First-principles data

With DFT (PBEsol), we obtain for the (010) surface of tantalum pentoxide (Ta$_2$O$_5$) (space group Cmmm) (19.7 Å film) an ionisation energy of 5.7 eV.
Experimentally, BaSe (cubic, Fm-3m) has an ionisation energy of 4.7 eV (298 K, photoelectric threshold). Calculations on the (001) surface of rock-salt BaSe (space group Fm-3m) (9.9 Å film) with TPSS yield an ionisation energy of 4.2 eV.
With DFT (PBE), we obtain for YLuAsBi(11-20) surface (space group R3m) (6.3 Å film) an ionisation energy of 3.9 eV.
Calculations on half-Heusler yttrium platinum bismuthide(110) surface (11.9 Å film) with HSE06 hybrid DFT (remark: doubtful: the step to a band edge, which was taken from another method's bands, may not hold here) yield an ionisation energy of 3.8 eV.